{"formula": "otherwise H-passivated 4H-SiC (000-1) surface", "case": "reaction H(g) + SiH2Cl* → SiH2* + HCl(g) (abstraction by a radical) at a surface C atom, next to one H-capped C atom, supercell area 0.98 nm²", "xc": "r2SCAN+rVV10", "saddle-point distance R(H···Cl) of the bond formed in the reaction [angstrom]": 1.52, "TS bond length of the scissile Si-Cl bond [angstrom]": 2.39, "lower bound on the magnitude of the unstable-mode frequency at the transition state [cm^-1]": 356}